Relaxed structures from a DFT study of SiH3SiH2 adsorbed on Si-terminated NbSi2(10-12) precovered with 3.9 N(CH3)2 per nm²

They can include metastable forms and reference structures, such as a clean host or a free molecule. Learned potentials proposed many of the starting structures, and made any amorphous part.

A slab (C12H41N6Nb27Si62), relaxed in rev-vdW-DF2 with the first 45 atoms held:
148
Lattice="14.3393 0 0 -4.658 10.7008 0 0 0 25" pbc="T T F"
Si 10.837 1.617 6
Si 6.56 2.243 6.037
Si -0.275 5.184 6
Si 9.787 5.81 6.037
Si 2.952 8.751 6
Si -1.325 9.377 6.037
Si 13.782 0.504 6.487
Si 2.67 4.071 6.487
Si 5.897 7.638 6.487
Nb 8.364 0.541 6.881
Si 4.105 1.081 6.863
Nb 11.592 4.108 6.881
Si 7.332 4.648 6.863
Nb 0.479 7.674 6.881
Si 10.559 8.215 6.863
Nb 0.284 2.986 7.313
Nb 3.511 6.553 7.313
Nb 6.738 10.12 7.313
Nb 1.702 0.082 7.744
Nb 4.929 3.648 7.744
Nb 8.156 7.215 7.744
Si 9.119 3.031 7.763
Si -1.993 6.598 7.763
Si 1.234 10.165 7.763
Si 12.238 1.901 8.138
Si 1.126 5.468 8.138
Si 4.353 9.035 8.138
Si 6.803 2.023 8.588
Si 2.526 2.649 8.626
Si 10.03 5.59 8.588
Si 5.753 6.216 8.626
Si -1.082 9.157 8.588
Si 8.981 9.783 8.626
Si 9.748 0.911 9.076
Si -1.364 4.478 9.076
Si 1.863 8.045 9.076
Nb 4.331 0.947 9.47
Si 0.071 1.487 9.451
Nb 7.558 4.514 9.47
Si 3.298 5.054 9.451
Nb 10.785 8.081 9.47
Si 6.525 8.621 9.451
Nb 10.589 3.393 9.901
Nb -0.523 6.96 9.901
Nb 2.704 10.526 9.901
Nb 12.005 0.498 10.288
Si 5.082 3.43 10.317
Nb 0.883 4.07 10.293
Si 8.312 7.01 10.298
Nb 4.132 7.638 10.301
Si -2.804 10.593 10.315
Si 8.215 2.285 10.719
Si 11.46 5.845 10.71
Si 0.333 9.419 10.717
Si 2.72 2.445 11.191
Si 12.822 3.043 11.172
Si 1.72 6.636 11.182
Si 4.953 10.206 11.169
Si 5.932 5.989 11.262
Si 9.158 9.592 11.292
Si 8.933 4.897 11.685
Si -2.135 8.48 11.738
Si 5.718 1.334 11.752
Nb 0.316 1.405 11.988
Nb 3.519 4.952 12.03
Nb 6.759 8.53 11.998
Si 10.514 1.793 12.187
Si -0.675 5.461 12.181
Si 2.517 9.013 12.178
Nb 3.35 0.231 12.387
Nb 6.559 3.769 12.436
Nb 9.802 7.328 12.357
Si 12.334 0.311 12.919
Nb 7.986 0.789 12.885
Si 1.176 4.009 12.874
Nb 11.199 4.414 12.924
Si 4.373 7.532 12.895
Nb 0.124 7.933 12.896
Si 4.07 2.655 13.178
Si 7.451 6.352 13.168
Si -3.684 9.885 13.223
Si 8.88 3.101 13.445
Si -2.248 6.802 13.511
Si 0.94 10.318 13.58
Si -0.944 3.069 13.783
Si 5.229 9.87 13.791
Si 2.195 6.538 13.886
H 6.142 3.825 14.336
H 11.584 4.368 14.743
H 9.54 7.586 14.678
Si 7.389 4.778 14.828
N 6.681 0.305 14.883
H 4.339 4.99 14.93
N -1.186 7.393 14.88
N -4.118 9.583 14.888
H 5.646 2.142 15.14
Si 9.855 4.541 15.224
H -0.547 5.38 15.175
H 8.284 8.752 15.197
H 2.857 9.078 15.231
H -1.667 9.443 15.184
H 1.573 2.978 15.262
C 9.359 8.502 15.29
H 5.597 7.466 15.446
H 1.379 0.673 15.55
N -0.532 2.911 15.493
N 2.724 6.192 15.536
N 5.656 9.565 15.472
C 6.201 1.408 15.73
H 10.392 0.937 15.797
C 3.776 5.241 15.84
C -0.905 6.235 15.759
C -1.444 8.545 15.764
C 2.537 9.965 15.791
C -3.998 10.618 15.89
C 0.798 3.133 16.03
H 14.034 0.421 16.079
H 11.833 2.57 16.134
H 9.989 5.78 16.074
H 7.059 1.907 16.213
H 9.898 3.436 16.248
H 6.772 4.957 16.191
C 5.74 8.295 16.153
H 3.379 4.292 16.255
H -1.821 5.943 16.305
H 9.569 8.192 16.333
C 5.956 10.696 16.324
H 0.913 4.162 16.424
H -0.535 8.731 16.361
H 3.393 10.358 16.357
H 5.527 1.018 16.518
C 12.814 2.821 16.545
H -0.149 6.509 16.499
H 1.461 7.571 16.488
H -2.278 8.332 16.458
H 1.746 9.679 16.509
H 11.681 0.004 16.623
H 4.477 5.664 16.584
H 6.722 8.156 16.649
C 2.207 6.81 16.738
H -3.635 10.19 16.846
H 1.001 2.435 16.862
H 4.964 8.216 16.944
H -1.622 3.771 17.11
H 13.091 2.037 17.275
H 3.023 7.305 17.301
H 5.354 10.678 17.256
H 1.749 6.068 17.424

A slab (C12H41N6Nb27Si62), relaxed in rev-vdW-DF2 with the first 45 atoms held:
148
Lattice="14.3393 0 0 -4.658 10.7008 0 0 0 25" pbc="T T F"
Si 10.837 1.617 6
Si 6.56 2.243 6.037
Si -0.275 5.184 6
Si 9.787 5.81 6.037
Si 2.952 8.751 6
Si -1.325 9.377 6.037
Si 13.782 0.504 6.487
Si 2.67 4.071 6.487
Si 5.897 7.638 6.487
Nb 8.364 0.541 6.881
Si 4.105 1.081 6.863
Nb 11.592 4.108 6.881
Si 7.332 4.648 6.863
Nb 0.479 7.674 6.881
Si 10.559 8.215 6.863
Nb 0.284 2.986 7.313
Nb 3.511 6.553 7.313
Nb 6.738 10.12 7.313
Nb 1.702 0.082 7.744
Nb 4.929 3.648 7.744
Nb 8.156 7.215 7.744
Si 9.119 3.031 7.763
Si -1.993 6.598 7.763
Si 1.234 10.165 7.763
Si 12.238 1.901 8.138
Si 1.126 5.468 8.138
Si 4.353 9.035 8.138
Si 6.803 2.023 8.588
Si 2.526 2.649 8.626
Si 10.03 5.59 8.588
Si 5.753 6.216 8.626
Si -1.082 9.157 8.588
Si 8.981 9.783 8.626
Si 9.748 0.911 9.076
Si -1.364 4.478 9.076
Si 1.863 8.045 9.076
Nb 4.331 0.947 9.47
Si 0.071 1.487 9.451
Nb 7.558 4.514 9.47
Si 3.298 5.054 9.451
Nb 10.785 8.081 9.47
Si 6.525 8.621 9.451
Nb 10.589 3.393 9.901
Nb -0.523 6.96 9.901
Nb 2.704 10.526 9.901
Nb 12.005 0.498 10.288
Si 5.082 3.43 10.318
Nb 0.883 4.07 10.293
Si 8.312 7.01 10.298
Nb 4.133 7.638 10.301
Si -2.804 10.594 10.315
Si 8.215 2.286 10.718
Si 11.46 5.846 10.71
Si 0.333 9.42 10.717
Si 2.72 2.446 11.192
Si 12.822 3.043 11.173
Si 1.721 6.637 11.182
Si 4.953 10.206 11.168
Si 5.932 5.989 11.263
Si 9.158 9.592 11.292
Si 8.933 4.897 11.685
Si -2.135 8.48 11.739
Si 5.717 1.335 11.752
Nb 0.315 1.405 11.989
Nb 3.519 4.953 12.03
Nb 6.759 8.53 11.998
Si 10.514 1.793 12.187
Si -0.675 5.462 12.181
Si 2.517 9.014 12.178
Nb 3.349 0.232 12.387
Nb 6.56 3.769 12.436
Nb 9.802 7.328 12.357
Si 12.334 0.312 12.919
Nb 7.986 0.79 12.883
Si 1.178 4.011 12.873
Nb 11.2 4.414 12.924
Si 4.375 7.537 12.897
Nb 0.124 7.934 12.896
Si 4.07 2.657 13.18
Si 7.451 6.352 13.169
Si -3.686 9.886 13.224
Si 8.881 3.102 13.444
Si -2.248 6.802 13.511
Si 0.941 10.319 13.58
Si -0.94 3.074 13.786
Si 5.24 9.885 13.79
Si 2.199 6.545 13.885
H 6.143 3.825 14.336
H 11.589 4.363 14.741
H 9.544 7.584 14.677
Si 7.391 4.778 14.829
N 6.683 0.305 14.882
H 4.366 5.029 14.921
N -1.187 7.396 14.881
N -4.121 9.584 14.888
H 5.65 2.143 15.143
Si 9.857 4.54 15.224
H -0.541 5.386 15.179
H 8.283 8.746 15.195
H 2.86 9.077 15.227
H -1.67 9.445 15.182
H 1.585 2.971 15.251
C 9.359 8.5 15.289
N -0.52 2.92 15.495
N 2.733 6.202 15.534
H 5.623 7.495 15.461
N 5.663 9.594 15.474
H 1.369 0.676 15.55
C 6.206 1.407 15.732
H 10.397 0.969 15.78
C 3.794 5.26 15.832
C -0.906 6.239 15.761
C -1.447 8.548 15.762
C 2.538 9.962 15.789
C -4.007 10.619 15.89
C 0.816 3.136 16.022
H 14.023 0.42 16.076
H 9.992 5.78 16.073
H 7.066 1.905 16.213
H 11.847 2.597 16.154
H 9.901 3.436 16.248
H 3.407 4.3 16.229
H 6.775 4.955 16.192
C 5.744 8.331 16.165
C 10.61 0.033 16.32
H -1.824 5.943 16.302
H 9.568 8.191 16.332
H 0.94 4.166 16.41
H -0.537 8.736 16.36
H 3.393 10.355 16.357
H 5.534 1.018 16.521
H -0.156 6.516 16.505
H 1.458 7.566 16.49
H -2.281 8.336 16.457
H 1.747 9.673 16.505
H 11.673 0.043 16.633
C 12.835 2.837 16.556
H 4.484 5.682 16.585
C 2.209 6.809 16.738
H 6.717 8.205 16.681
H -3.645 10.193 16.847
H 1.019 2.442 16.858
H 4.954 8.249 16.941
H -1.585 3.787 17.124
H 9.995 0.025 17.244
H 13.111 2.049 17.282
H 3.02 7.306 17.305
H 1.754 6.061 17.418

A slab (C12H41N6Nb27Si62), relaxed in rev-vdW-DF2 with the first 45 atoms held:
148
Lattice="14.3393 0 0 -4.658 10.7008 0 0 0 25" pbc="T T F"
Si 10.837 1.617 6
Si 6.56 2.243 6.037
Si -0.275 5.184 6
Si 9.787 5.81 6.037
Si 2.952 8.751 6
Si -1.325 9.377 6.037
Si 13.782 0.504 6.487
Si 2.67 4.071 6.487
Si 5.897 7.638 6.487
Nb 8.364 0.541 6.881
Si 4.105 1.081 6.863
Nb 11.592 4.108 6.881
Si 7.332 4.648 6.863
Nb 0.479 7.674 6.881
Si 10.559 8.215 6.863
Nb 0.284 2.986 7.313
Nb 3.511 6.553 7.313
Nb 6.738 10.12 7.313
Nb 1.702 0.082 7.744
Nb 4.929 3.648 7.744
Nb 8.156 7.215 7.744
Si 9.119 3.031 7.763
Si -1.993 6.598 7.763
Si 1.234 10.165 7.763
Si 12.238 1.901 8.138
Si 1.126 5.468 8.138
Si 4.353 9.035 8.138
Si 6.803 2.023 8.588
Si 2.526 2.649 8.626
Si 10.03 5.59 8.588
Si 5.753 6.216 8.626
Si -1.082 9.157 8.588
Si 8.981 9.783 8.626
Si 9.748 0.911 9.076
Si -1.364 4.478 9.076
Si 1.863 8.045 9.076
Nb 4.331 0.947 9.47
Si 0.071 1.487 9.451
Nb 7.558 4.514 9.47
Si 3.298 5.054 9.451
Nb 10.785 8.081 9.47
Si 6.525 8.621 9.451
Nb 10.589 3.393 9.901
Nb -0.523 6.96 9.901
Nb 2.704 10.526 9.901
Nb 11.995 0.492 10.293
Si 5.095 3.424 10.302
Nb 0.905 4.072 10.342
Si 8.302 6.984 10.295
Nb 4.117 7.629 10.285
Si -2.802 10.59 10.35
Si 8.21 2.282 10.722
Si 11.459 5.845 10.705
Si 0.329 9.412 10.732
Si 12.849 3.062 11.146
Si 2.784 2.47 11.155
Si 5.952 6.008 11.209
Si 1.706 6.637 11.189
Si 9.137 9.57 11.225
Si 4.94 10.18 11.186
Si 5.722 1.303 11.748
Si 8.929 4.872 11.72
Si -2.136 8.464 11.745
Nb 3.563 5.002 11.98
Nb 6.759 8.504 12.02
Nb 0.334 1.381 12.138
Si 10.393 1.893 12.167
Si -0.699 5.408 12.19
Si 2.521 9.01 12.204
Nb 9.787 7.315 12.33
Nb 6.569 3.78 12.386
Nb 3.302 0.251 12.473
Si 12.168 0.251 12.9
Nb 7.979 0.798 12.89
Nb 11.156 4.398 12.885
Si 4.368 7.493 12.865
Nb 0.121 7.912 12.903
Si 1.263 4.077 13.001
Si 4.178 2.781 13.131
Si 7.377 6.222 13.145
Si -3.968 9.771 13.337
Si 12.813 2.592 13.509
Si -2.27 6.765 13.507
Si 8.81 3.163 13.594
Si 0.916 10.321 13.563
Si 5.141 9.784 13.842
Si 2.192 6.474 13.87
H 0.505 1.298 14.005
Si 2.094 1.919 14.123
H 2.775 0.334 14.312
N 6.604 0.341 14.886
N 9.893 3.936 14.872
H 4.632 5.293 14.912
N -1.198 7.304 14.89
H 5.82 2.319 14.998
H 10.219 7.534 15.039
N 9.818 9.604 15.02
H -0.486 5.295 15.108
H 8.83 5.759 15.09
H 10.788 2.045 15.245
H -1.906 9.279 15.249
H 5.998 7.367 15.297
H 2.71 9.107 15.353
H 13.813 0.877 15.491
N 2.832 6.228 15.501
H 8.546 7.965 15.466
N 5.481 9.4 15.534
C 9.601 8.278 15.567
C 6.136 1.503 15.661
C 9.348 5.018 15.707
C -0.906 6.107 15.718
H 7.925 10.298 15.655
C 10.503 2.953 15.79
C 3.934 5.319 15.764
C -1.515 8.419 15.8
C 8.999 10.534 15.786
H 3.594 4.283 15.937
C 2.277 9.98 15.858
C 5.86 8.117 16.087
H 9.523 0.593 16.188
H -1.83 5.744 16.207
H 5.291 1.225 16.321
H 6.964 1.88 16.288
H 11.405 3.386 16.255
H 10.168 5.511 16.255
H -0.596 8.73 16.325
H 8.624 4.614 16.442
H 1.366 9.671 16.403
Si 1.942 1.989 16.477
H -0.194 6.369 16.507
H 1.438 7.447 16.485
H 9.785 2.688 16.588
H -2.252 8.109 16.562
H 9.869 8.245 16.642
H 2.99 10.364 16.596
C 5.386 10.41 16.57
H 4.491 5.642 16.662
C 2.22 6.716 16.719
H 6.803 8.189 16.664
H 5.08 7.755 16.785
H 11.04 0.024 16.942
H 0.827 2.881 16.936
H 9.24 10.447 16.862
H 1.742 0.632 17.075
H 3.217 2.513 17.056
H 1.776 5.9 17.325
H 2.975 7.218 17.355
H 4.829 10.022 17.445

A slab (C12H41N6Nb27Si62), relaxed in rev-vdW-DF2 with the first 45 atoms held:
148
Lattice="14.3393 0 0 -4.658 10.7008 0 0 0 25" pbc="T T F"
Si 10.837 1.617 6
Si 6.56 2.243 6.037
Si -0.275 5.184 6
Si 9.787 5.81 6.037
Si 2.952 8.751 6
Si -1.325 9.377 6.037
Si 13.782 0.504 6.487
Si 2.67 4.071 6.487
Si 5.897 7.638 6.487
Nb 8.364 0.541 6.881
Si 4.105 1.081 6.863
Nb 11.592 4.108 6.881
Si 7.332 4.648 6.863
Nb 0.479 7.674 6.881
Si 10.559 8.215 6.863
Nb 0.284 2.986 7.313
Nb 3.511 6.553 7.313
Nb 6.738 10.12 7.313
Nb 1.702 0.082 7.744
Nb 4.929 3.648 7.744
Nb 8.156 7.215 7.744
Si 9.119 3.031 7.763
Si -1.993 6.598 7.763
Si 1.234 10.165 7.763
Si 12.238 1.901 8.138
Si 1.126 5.468 8.138
Si 4.353 9.035 8.138
Si 6.803 2.023 8.588
Si 2.526 2.649 8.626
Si 10.03 5.59 8.588
Si 5.753 6.216 8.626
Si -1.082 9.157 8.588
Si 8.981 9.783 8.626
Si 9.748 0.911 9.076
Si -1.364 4.478 9.076
Si 1.863 8.045 9.076
Nb 4.331 0.947 9.47
Si 0.071 1.487 9.451
Nb 7.558 4.514 9.47
Si 3.298 5.054 9.451
Nb 10.785 8.081 9.47
Si 6.525 8.621 9.451
Nb 10.589 3.393 9.901
Nb -0.523 6.96 9.901
Nb 2.704 10.526 9.901
Nb 12.005 0.508 10.304
Si 5.092 3.417 10.348
Nb 0.891 4.069 10.316
Si 8.307 6.995 10.297
Nb 4.113 7.641 10.29
Si -2.803 10.591 10.31
Si 8.225 2.276 10.736
Si 11.451 5.853 10.707
Si 0.344 9.421 10.693
Si 2.721 2.448 11.202
Si 12.834 3.058 11.181
Si 5.902 5.978 11.184
Si 1.722 6.631 11.16
Si 4.949 10.198 11.176
Si 9.151 9.61 11.316
Si 5.752 1.321 11.741
Si 8.95 4.866 11.718
Si -2.155 8.464 11.718
Nb 0.328 1.4 11.993
Nb 3.52 4.945 12.019
Nb 6.749 8.526 12.023
Si 10.44 1.881 12.215
Si -0.731 5.435 12.173
Si 2.537 8.979 12.233
Nb 9.784 7.341 12.35
Nb 3.36 0.23 12.358
Nb 6.5 3.812 12.576
Nb 11.2 4.392 12.848
Nb 0.084 7.928 12.824
Si 12.268 0.342 12.915
Nb 8.048 0.809 12.894
Si 1.084 3.906 12.946
Si 4.362 7.399 12.883
Si 7.405 6.301 13.021
Si 4.092 2.65 13.198
Si -3.666 9.852 13.258
Si 8.84 3.222 13.541
Si -2.291 6.807 13.55
Si 0.933 10.277 13.585
Si 1.872 6.245 13.733
Si 13.069 2.655 13.826
Si 5.135 9.744 13.838
H 6.611 5.205 13.996
H 8.114 0.919 14.835
N 9.858 4.017 14.832
H 9.04 5.98 14.871
N -1.121 7.361 14.859
N -3.832 9.85 14.995
H -0.81 5.282 15.085
H 6.439 7.521 15.144
H 9.053 8.338 15.062
Si 6.11 3.016 15.185
H -1.416 9.421 15.185
H 2.37 0.579 15.265
Si 6.556 0.754 15.289
H 10.599 2.106 15.329
N 2.275 6.205 15.437
N -0.91 2.255 15.536
H 2.988 4.23 15.488
N 5.447 9.344 15.529
H 12.317 0.461 15.611
C 9.419 5.217 15.563
H 1.743 8.229 15.649
C -0.867 6.181 15.708
C 9.732 8.879 15.741
C 1.498 0.17 15.8
C 10.343 3.049 15.826
H 0.482 3.813 15.842
C -1.217 8.517 15.754
H 0.838 1.018 15.999
H 4.897 3.304 16.022
C 3.098 5.177 16.034
H 4.174 5.45 16.016
C 6.132 8.149 15.991
H 7.209 3.538 16.092
H 10.287 5.651 16.09
C 2.359 7.468 16.15
H 3.397 7.851 16.172
H 9.323 0.434 16.333
C 12.771 1.204 16.286
H 11.238 3.454 16.321
H 8.635 4.968 16.301
H 0.079 6.29 16.254
H 10.368 8.131 16.257
H -0.255 8.643 16.278
C -0.201 3.17 16.415
H -1.696 6.055 16.432
H -1.996 8.361 16.521
H 9.111 9.366 16.51
H 9.564 2.854 16.587
H 7.035 8.412 16.574
H 2.163 10.695 16.556
H 5.479 7.545 16.652
C 5.072 10.174 16.661
H -2.806 10.444 16.753
H 13.495 0.687 16.941
H 11.978 1.59 16.956
H -0.883 3.815 17.007
H 0.408 2.602 17.144
H 2.812 5.008 17.09
H 2.012 7.357 17.196
H 4.313 9.673 17.293
H 5.952 10.372 17.302

A slab (C12H41N6Nb27Si62), relaxed in rev-vdW-DF2 with the first 45 atoms held:
148
Lattice="14.3393 0 0 -4.658 10.7008 0 0 0 25" pbc="T T F"
Si 10.837 1.617 6
Si 6.56 2.243 6.037
Si -0.275 5.184 6
Si 9.787 5.81 6.037
Si 2.952 8.751 6
Si -1.325 9.377 6.037
Si 13.782 0.504 6.487
Si 2.67 4.071 6.487
Si 5.897 7.638 6.487
Nb 8.364 0.541 6.881
Si 4.105 1.081 6.863
Nb 11.592 4.108 6.881
Si 7.332 4.648 6.863
Nb 0.479 7.674 6.881
Si 10.559 8.215 6.863
Nb 0.284 2.986 7.313
Nb 3.511 6.553 7.313
Nb 6.738 10.12 7.313
Nb 1.702 0.082 7.744
Nb 4.929 3.648 7.744
Nb 8.156 7.215 7.744
Si 9.119 3.031 7.763
Si -1.993 6.598 7.763
Si 1.234 10.165 7.763
Si 12.238 1.901 8.138
Si 1.126 5.468 8.138
Si 4.353 9.035 8.138
Si 6.803 2.023 8.588
Si 2.526 2.649 8.626
Si 10.03 5.59 8.588
Si 5.753 6.216 8.626
Si -1.082 9.157 8.588
Si 8.981 9.783 8.626
Si 9.748 0.911 9.076
Si -1.364 4.478 9.076
Si 1.863 8.045 9.076
Nb 4.331 0.947 9.47
Si 0.071 1.487 9.451
Nb 7.558 4.514 9.47
Si 3.298 5.054 9.451
Nb 10.785 8.081 9.47
Si 6.525 8.621 9.451
Nb 10.589 3.393 9.901
Nb -0.523 6.96 9.901
Nb 2.704 10.526 9.901
Nb 11.996 0.501 10.284
Si 5.075 3.455 10.335
Nb 0.891 4.069 10.304
Si 8.32 6.995 10.325
Nb 4.124 7.632 10.306
Si -2.807 10.57 10.305
Si 8.21 2.282 10.731
Si 11.446 5.856 10.707
Si 0.341 9.427 10.708
Si 12.845 3.059 11.156
Si 5.936 5.996 11.244
Si 1.726 6.64 11.188
Si 9.132 9.539 11.182
Si 4.943 10.192 11.169
Si 2.711 2.463 11.299
Si 8.928 4.856 11.67
Si -2.122 8.468 11.677
Si 5.735 1.327 11.769
Nb 0.287 1.39 12.043
Nb 3.529 4.966 12.004
Nb 6.754 8.534 12.001
Si 10.476 1.81 12.181
Si -0.639 5.416 12.192
Si 2.526 8.981 12.163
Nb 3.331 0.205 12.363
Nb 6.572 3.784 12.465
Nb 9.803 7.321 12.491
Nb 0.101 7.949 12.849
Si 12.262 0.236 12.887
Nb 8.012 0.771 12.889
Si 1.148 3.829 12.914
Nb 11.192 4.431 12.871
Si 4.348 7.427 12.929
Si -3.732 9.826 13.044
Si 7.386 6.384 13.206
Si 4.178 2.736 13.317
Si -2.192 6.795 13.429
Si 0.95 10.311 13.547
Si 8.902 3.144 13.614
Si 12.827 2.586 13.784
Si 1.77 6.052 13.836
Si 5.144 9.762 13.775
H 6.084 3.796 14.293
H 9.731 7.428 14.387
Si 9.704 5.681 14.579
H 11.225 4.715 14.702
Si 7.437 4.716 14.785
N -1.321 7.497 14.844
N 6.78 0.124 14.864
H 2.625 0.888 14.865
H -2.171 9.437 14.922
N 3.855 2.581 15.046
H 2.554 8.763 15.056
H 0.261 0.861 15.189
H 6.3 2.132 15.191
H -0.654 5.547 15.294
N 13.082 2.289 15.498
H 0.922 3.861 15.542
N 2.092 5.619 15.541
H 6.031 7.504 15.451
N 5.561 9.555 15.47
C 3.263 1.389 15.617
H 4.383 4.535 15.623
C -1.845 8.64 15.601
C 2.408 9.64 15.694
H 9.904 0.912 15.793
C 6.634 1.268 15.762
C -0.917 6.474 15.815
H 3.521 7.128 15.89
H 4.001 0.649 15.982
C -0.308 1.319 16.01
C 4.377 3.515 16.029
C 6.229 8.406 16.045
H 9.908 5.936 16.055
H 7.331 8.545 16.093
H 7.609 1.496 16.226
H 11.623 3.65 16.183
C 1.396 4.561 16.248
H 7.005 4.774 16.215
H -2.7 8.337 16.236
H -1.045 9.042 16.247
C 10.367 0.043 16.288
H 3.316 9.799 16.291
H 5.392 3.271 16.38
C 2.802 6.506 16.444
H -0.05 6.837 16.387
H 1.554 9.446 16.372
H 11.435 0.276 16.452
H 2.606 1.653 16.466
H -1.747 6.257 16.514
H 13.523 0.508 16.57
H 5.913 1.051 16.572
C 12.386 2.969 16.578
H 0.404 1.802 16.706
H 3.746 3.503 16.929
H 2.083 3.993 16.892
H 0.607 4.949 16.922
H 2.128 7.176 17.018
H 5.866 8.228 17.076
H 11.889 2.239 17.244
H -1.246 3.552 17.201
H 3.373 5.915 17.184
H 5.24 10.607 17.284

A slab (C12H36N6Nb27Si60), relaxed in rev-vdW-DF2 with the first 45 atoms held:
141
Lattice="14.3393 0 0 -4.658 10.7008 0 0 0 25" pbc="T T F"
Si 10.837 1.617 6
Si 6.56 2.243 6.037
Si -0.275 5.184 6
Si 9.787 5.81 6.037
Si 2.952 8.751 6
Si -1.325 9.377 6.037
Si 13.782 0.504 6.487
Si 2.67 4.071 6.487
Si 5.897 7.638 6.487
Nb 8.364 0.541 6.881
Si 4.105 1.081 6.863
Nb 11.592 4.108 6.881
Si 7.332 4.648 6.863
Nb 0.479 7.674 6.881
Si 10.559 8.215 6.863
Nb 0.284 2.986 7.313
Nb 3.511 6.553 7.313
Nb 6.738 10.12 7.313
Nb 1.702 0.082 7.744
Nb 4.929 3.648 7.744
Nb 8.156 7.215 7.744
Si 9.119 3.031 7.763
Si -1.993 6.598 7.763
Si 1.234 10.165 7.763
Si 12.238 1.901 8.138
Si 1.126 5.468 8.138
Si 4.353 9.035 8.138
Si 6.803 2.023 8.588
Si 2.526 2.649 8.626
Si 10.03 5.59 8.588
Si 5.753 6.216 8.626
Si -1.082 9.157 8.588
Si 8.981 9.783 8.626
Si 9.748 0.911 9.076
Si -1.364 4.478 9.076
Si 1.863 8.045 9.076
Nb 4.331 0.947 9.47
Si 0.071 1.487 9.451
Nb 7.558 4.514 9.47
Si 3.298 5.054 9.451
Nb 10.785 8.081 9.47
Si 6.525 8.621 9.451
Nb 10.589 3.393 9.901
Nb -0.523 6.96 9.901
Nb 2.704 10.526 9.901
Nb 12.001 0.501 10.293
Si 5.086 3.431 10.314
Nb 0.896 4.067 10.297
Si 8.302 6.981 10.308
Nb 4.126 7.637 10.299
Si -2.809 10.59 10.32
Si 8.218 2.301 10.713
Si 11.458 5.855 10.701
Si 0.336 9.416 10.721
Si 2.713 2.445 11.214
Si 12.832 3.053 11.174
Si 1.721 6.637 11.193
Si 4.958 10.204 11.17
Si 5.933 5.994 11.256
Si 9.143 9.581 11.3
Si 5.724 1.331 11.731
Si 8.928 4.873 11.721
Si -2.15 8.463 11.755
Nb 0.311 1.406 12.003
Nb 3.529 4.949 12.029
Nb 6.762 8.497 12.014
Si 10.411 1.859 12.192
Si -0.684 5.461 12.195
Si 2.525 9.041 12.194
Nb 3.347 0.224 12.386
Nb 6.573 3.762 12.39
Nb 9.786 7.308 12.361
Nb 11.211 4.398 12.808
Si 12.296 0.372 12.91
Nb 7.995 0.847 12.878
Si 1.164 3.989 12.9
Si 4.378 7.555 12.889
Nb 0.129 7.948 12.905
Si 4.098 2.651 13.168
Si 7.41 6.191 13.183
Si -3.725 9.87 13.242
Si -2.271 6.78 13.535
Si 8.947 3.28 13.623
Si 0.941 10.365 13.585
Si -1.014 3.135 13.845
Si 5.308 9.946 13.767
Si 2.231 6.563 13.889
N 6.709 0.416 14.846
H 9.558 7.579 14.79
N -1.176 7.434 14.865
N -4.165 9.608 14.912
H 5.903 2.385 14.975
H 4.465 5.093 14.958
H -1.69 9.482 15.141
H -0.502 5.441 15.208
H 8.281 8.717 15.311
H 2.83 9.185 15.276
C 9.366 8.505 15.376
H 1.292 0.744 15.495
H 1.451 3 15.452
N 2.787 6.236 15.534
H 5.567 7.547 15.459
N 5.683 9.645 15.463
C 6.282 1.59 15.63
N -0.657 3.035 15.566
C -1.456 8.594 15.731
H 10.542 1.017 15.752
C 3.845 5.29 15.845
C -0.907 6.291 15.767
C 2.531 10.1 15.803
C -4.06 10.682 15.874
H 11.63 3.121 16.033
H 13.963 0.471 16.061
H 7.149 1.991 16.182
C 0.647 3.151 16.189
H 3.445 4.315 16.192
C 5.699 8.382 16.162
C 10.667 0.075 16.307
H 5.487 1.313 16.349
H -1.842 5.977 16.268
H -0.552 8.803 16.331
H 9.615 8.251 16.427
H -2.291 8.38 16.424
H 3.397 10.491 16.354
C 12.605 3.067 16.542
H -0.194 6.589 16.541
H 1.49 7.599 16.459
H 1.732 9.858 16.529
H 0.785 4.154 16.64
H 4.497 5.69 16.644
H 11.716 0.019 16.661
C 2.229 6.836 16.727
H 6.654 8.227 16.701
H -3.67 10.3 16.839
H 4.888 8.333 16.919
H 0.773 2.409 16.999
H 10.019 0.117 17.207
H 12.623 2.166 17.186
H -1.645 3.946 17.208
H 3.025 7.326 17.321
H 1.749 6.088 17.39
